Formula & Symmetry & Case & Method & Remark & Result \\
\hline
gaseous Co(CO)2(NO)(SMe2)⁻ & - & doublet, in loosely held pieces, anion of: dicarbonyl(dimethyl sulfide)(nitrosyl)cobalt & ωB97X-D3(BJ) & - & minimum interatomic separation between Co and C 1.763 Å; d(Co–N) 1.708 Å; d(Co–S) 4.691 Å \\
AlN & - & substitutional Zr impurity at the Al site adjacent to a substitutional Si impurity at the Al site, charge +1, spin 1/2, about C1 symmetry, nucleus: Zr with 5 N at 2.03 to 2.73 Å, part of the defect and with the most spin & DD-PBE0 on HSE06 geometries & hardly checked against measurements for such a metal; much of the isotropic part may be the PAW potential's error; the isotropic part is numerically unsure by about 3 MHz; the orbital term is left out, and may be large; the isotropic part lacks core polarization & ⁹¹Zr isotropic hyperfine coupling constant 89.9 MHz \\
β-Si$_{3}$N$_{4}$(0001) surface terminated with 6.0 NH$_{2}$ and 6.0 NH per nm² & - & band of the C-H stretch of CH3 bonded to N (mixed with the antisymmetric C-H stretch of CH3 bonded to N; the higher in wavenumber of 2 such; 2 modes per cell) at the reacting site before the step N-Hf(NH2)(NMe2)2* + NH3 → N-Hf(NH2)2(NMe2)* + HNMe2 (earlier: Hf(NMe2)4 binds at N-H and loses NMe2 as HNMe2, then NH3 replaces the grafted group's NMe2 with NH2, releasing HNMe2), 1.5 nm² per periodic cell & DFT-PBEsol & not checked against measurements; rough, from few k-points & IR intensity per cell summed over both in-plane directions 34 km/mol \\
reactant complex of the gas-phase abstraction Ti(CH3)2Cp2 + NH2 → Ti(CH2)(CH3)Cp2 + NH3 & - & 2S+1 = 2 & ωB97X-D3(BJ) & - & S$_{rel}$ (298 K, 1 bar, separated reactants as zero) -109.6 J/(mol K); Hirshfeld fragment charge (first reactant) -0.01 e; excess of spin-up over spin-down electrons on the first reactant's atoms 0.03 \\
GaN & - & substitutional Zn impurity at the Ga site adjacent to a substitutional S impurity at the N site, charge 0, Cs symmetry, local vibrational mode: the 2nd highest of 3, in a phonon gap & PBEsol at r2SCAN's lattice & its lab check passed, but had no case like this & ω$_{harm}$ 402 1/cm \\
a free-standing (110) film of 8 cation layers cut from monoclinic (P21/c) Hf0.5Zr0.5O2 & - & Hf and Zr in alternate planes, with 1 × (O added as a peroxide) on each face per 38 Å² cell & r2SCAN+rVV10 & not checked against measurements; the k-mesh can miss a band edge & depth of the bulk conduction band minimum below the higher of the two surface vacuum levels 2.32 eV; χ (bulk CBM, lower-E$_{vac}$ side) 2.22 eV \\
zinc-blende SiC & - & substitutional Cu impurity at the Si site, 3C polytype, charge -2, spin 1/2, about C1 symmetry, nucleus: Si with 4 C at 1.83 to 1.91 Å, 3.05 Å from the atom with the most spin & DFT-HSE06 & - & Voronoi spin population of the atom 0.008 electrons; s contribution to the site's PAW-sphere spin magnetisation -0.001 electrons; l = 1 component of the spin population in the atom's PAW sphere -0.001 electrons; N$_{d}$↑ − N$_{d}$↓ in the atom's PAW sphere 0.005 electrons \\
amorphous indium gallium zinc oxide with an atomic ratio of In:Ga:Zn = 1:3:2 & - & O atom (bonded to 1 In and 2 Ga at 1.81 to 2.17 Å), defect-free, melt-quenched sample 6 & HSE06 on r2SCAN geometries & such values missed their lab check; a learned potential made the glass & ¹⁷O quadrupole coupling constant (C_Q) 5.07 MHz \\
gas-phase protolysis PtH2(MeCp)(CH3) + H2 → PtH3(MeCp) + CH4 & - & - & CCSD(T)//ωB97X-D3(BJ) & the same calculation in ωB97M-V missed its lab check on transition metals' reaction enthalpies & enthalpy of reaction at 298 K -77.5 kJ mol⁻¹ \\
amorphous InZnO_x (In/Zn = 2/1) & - & O atom (bonded to 3 In and 1 Zn at 2.09 to 2.38 Å), defect-free, melt-quenched sample 7 & DFT-r2SCAN & such values missed their lab check; a learned potential made the glass & ¹⁷O quadrupole coupling constant (C_Q) 3.83 MHz; asymmetry parameter η of the electric field gradient tensor 0.55 \\
C$_{2}$H$_{2}$ decomposition (C$_{2}$H$_{2}$* → 2 CH*) on Al/Co-terminated CoAl(110) predosed with 4.4 CO per nm² & - & slab cell with a surface area of 0.91 nm² & harmonic transition-state theory on r2SCAN+rVV10//rev-vdW-DF2 & the same calculation in rev-vdW-DF2 missed its lab check on clean surfaces' barriers; the energy of spin polarization is rev-vdW-DF2's; the slab's lower magnetic state isn't used & log₁₀ of the forward rate constant k$_{f}$ (s⁻¹) at 200 °C -6.0; log₁₀ of the forward rate constant k$_{f}$ (s⁻¹) at 300 °C -2.6; log₁₀ of the forward rate constant k$_{f}$ (s⁻¹) at 400 °C -0.3 \\
a 5-atom Au cluster on TiN(111), with a full layer of F in the places of the next N & - & lowest form found, unreacted with the surface & DFT-PBEsol & the same calculation in r2SCAN+rVV10 missed its lab check; the intact adatom is only metastable; a larger cell may hold a lower, longer shape; an idealized termination & cluster binding energy per atom vs. separated adatoms on the surface (positive = bound) 1.67 eV \\
two parallel MoSi$_{2}$N$_{4}$ layers in the registry midway between AbBcBbA BcCaCcB and AbBcBbA CaAbAaC & - & compressed along the stacking direction at 8 GPa, stacking written bottom first, anions in caps & HSE06-D3(BJ) on r2SCAN+rVV10 geometries & not checked against measurements; sensitive to the layer spacing, which this method didn't relax & energy (enthalpy) relative to AbBcBbA BcCaCcB stacking 45.40 meV per unit cell \\
ordered Ga$_{0.75}$Al$_{0.25}$P & P$\bar{4}$3m & substitutional Bi impurity at the Ga site, chemically ordered alloy & DFT-r2SCAN & - & QTAIM charge of the Bi atom with the defect in the +2 charge state 0.81 e; QTAIM charge of the Bi atom with the defect in the +1 charge state 0.82 e; QTAIM charge of the Bi atom with the defect in the 0 charge state 0.83 e \\
TiB$_{2}$ & P6/mmm & In dissolved, rich limits from the elemental reference phases or the onset of spontaneous vacancy formation, neglecting secondary compound phases & PBEsol on r2SCAN geometries & not checked against measurements; may not be converged with the cell's size; this route is in doubt & Ti-rich equilibrium activation enthalpy of interstitial diffusion, with its most stable site as the zero of energy 10.06 eV; B-rich equilibrium activation enthalpy of interstitial diffusion, with its most stable site as the zero of energy 13.40 eV \\
H-passivated Si(001)-2×1 & - & reaction Ga(CH3)3(g) + H* → Ga(CH3)2* + CH4(g) (exchange with a surface group; the two bonds swap partners) at a surface Ge atom next to Ge, A$_{cell}$ = 2.36 nm² & r2SCAN+rVV10 & its k-points omit Γ, so the gap may be too wide & calculated electronic gap of the thin slab model with its surface states prior to the reaction step 1.99 eV; calculated band gap E$_{g}$ of the thin slab with surface states at the transition-state geometry 1.98 eV; calculated post-reaction bandgap of the thin slab with surface states included and any volatile product desorbed 1.98 eV \\